{"formula": "Ca2SrO3", "sg": "P-3m1", "xc": "PBEsol", "c13 [GPa]": 61.96, "c33 [GPa]": 200.1, "c44 [GPa]": 74.91, "VRH Poisson's ratio": 0.229, "longitudinal wave velocity of the polycrystalline aggregate [km s⁻¹]": 7.032, "polycrystalline shear wave velocity [km s⁻¹]": 4.171}
{"formula": "La2MnO2", "sg": "I4/mmm", "xc": "PBEsol", "remark": "not the ground state", "c13 [GPa]": 34.63, "c33 [GPa]": 65.80, "c44 [GPa]": 8.63, "highest spin moment of any atom [Bohr magnetons]": 4.308, "VRH Poisson's ratio": 0.327, "longitudinal wave velocity of the polycrystalline aggregate [km s⁻¹]": 3.757}
{"formula": "Nb2Mn", "sg": "I4/mmm", "xc": "HSE06", "c13 [GPa]": 140.9, "c33 [GPa]": 343.3, "c44 [GPa]": 99.52, "VRH Poisson's ratio": 0.296, "longitudinal wave velocity of the polycrystalline aggregate [km s⁻¹]": 6.389, "polycrystalline shear wave velocity [km s⁻¹]": 3.442}
{"formula": "CoPdNi2In", "sg": "P3m1", "xc": "PBEsol", "c13 [GPa]": 101.6, "c33 [GPa]": 229.3, "c44 [GPa]": 53.20, "highest spin moment of any atom [Bohr magnetons]": 1.876, "VRH Poisson's ratio": 0.386, "longitudinal wave velocity of the polycrystalline aggregate [km s⁻¹]": 4.664}
{"formula": "TiTaCoAl5", "sg": "P4/mmm", "xc": "PBEsol", "remark": "not the ground state", "c13 [GPa]": 76.35, "c33 [GPa]": 204.4, "c44 [GPa]": 87.36, "highest spin moment of any atom [Bohr magnetons]": 1.286, "VRH Poisson's ratio": 0.245, "longitudinal wave velocity of the polycrystalline aggregate [km s⁻¹]": 6.246}
{"formula": "NbNiSi2", "sg": "P4/nmm", "xc": "HSE06", "c13 [GPa]": 119.5, "c33 [GPa]": 299.5, "c44 [GPa]": 156.1, "highest spin moment of any atom [Bohr magnetons]": 0.547, "VRH Poisson's ratio": 0.219, "longitudinal wave velocity of the polycrystalline aggregate [km s⁻¹]": 7.589}
{"formula": "ordered TiSi0.5Ge0.5O4", "sg": "I-4m2", "xc": "PBEsol", "c13 [GPa]": 172.2, "c33 [GPa]": 408.4, "c44 [GPa]": 93.54, "VRH Poisson's ratio": 0.325, "longitudinal wave velocity of the polycrystalline aggregate [km s⁻¹]": 8.836, "polycrystalline shear wave velocity [km s⁻¹]": 4.496}
{"formula": "KMgBiBr6", "sg": "P312", "xc": "LDA", "c13 [GPa]": 13.69, "c33 [GPa]": 18.16, "c44 [GPa]": 7.80, "VRH Poisson's ratio": 0.347, "longitudinal wave velocity of the polycrystalline aggregate [km s⁻¹]": 2.538, "polycrystalline shear wave velocity [km s⁻¹]": 1.229}
{"formula": "TiNbC2", "sg": "R3m", "xc": "HSE06", "c13 [GPa]": 141.4, "c33 [GPa]": 665.5, "c44 [GPa]": 127.6, "VRH Poisson's ratio": 0.254, "longitudinal wave velocity of the polycrystalline aggregate [km s⁻¹]": 8.931, "polycrystalline shear wave velocity [km s⁻¹]": 5.128}
{"formula": "LaCu2Ga", "sg": "R-3m", "xc": "PBEsol", "c13 [GPa]": 56.10, "c33 [GPa]": 102.6, "c44 [GPa]": 19.87, "VRH Poisson's ratio": 0.334, "longitudinal wave velocity of the polycrystalline aggregate [km s⁻¹]": 4.088, "polycrystalline shear wave velocity [km s⁻¹]": 2.039}
{"formula": "ordered MgSi0.5Ge0.5As2", "sg": "I-4", "xc": "WC", "c13 [GPa]": 50.12, "c33 [GPa]": 66.70, "c44 [GPa]": 38.09, "VRH Poisson's ratio": 0.312, "longitudinal wave velocity of the polycrystalline aggregate [km s⁻¹]": 4.935, "polycrystalline shear wave velocity [km s⁻¹]": 2.581}
{"formula": "LaTi2Mn3", "sg": "P4/mmm", "xc": "PBEsol", "c13 [GPa]": 64.18, "c33 [GPa]": 96.77, "c44 [GPa]": 22.90, "highest spin moment of any atom [Bohr magnetons]": 2.445, "VRH Poisson's ratio": 0.334, "longitudinal wave velocity of the polycrystalline aggregate [km s⁻¹]": 4.337}
{"formula": "MgMoRu2", "sg": "P4/mmm", "xc": "PBEsol", "c13 [GPa]": 122.9, "c33 [GPa]": 243.8, "c44 [GPa]": 101.9, "isotropically averaged Drude plasma energy [eV]": 4.432, "ħω_p,ab [eV]": 5.022, "intraband plasma frequency ωp (E ∥ c) [eV]": 2.912}
{"formula": "Be2Mg3Se5", "sg": "R3m", "xc": "PBEsol", "c13 [GPa]": 35.60, "c33 [GPa]": 119.5, "c44 [GPa]": 12.01, "VRH Poisson's ratio": 0.345, "longitudinal wave velocity of the polycrystalline aggregate [km s⁻¹]": 4.731, "polycrystalline shear wave velocity [km s⁻¹]": 2.299}
{"formula": "NiCuPb2", "sg": "P-3m1", "xc": "HSE06", "c13 [GPa]": 61.30, "c33 [GPa]": 107.7, "c44 [GPa]": 49.21, "VRH Poisson's ratio": 0.336, "longitudinal wave velocity of the polycrystalline aggregate [km s⁻¹]": 3.218, "polycrystalline shear wave velocity [km s⁻¹]": 1.599}
{"formula": "ZrPtPd2", "sg": "P4/mmm", "xc": "HSE06", "c13 [GPa]": 144.1, "c33 [GPa]": 311.5, "c44 [GPa]": 104.9, "VRH Poisson's ratio": 0.297, "longitudinal wave velocity of the polycrystalline aggregate [km s⁻¹]": 5.062, "polycrystalline shear wave velocity [km s⁻¹]": 2.720}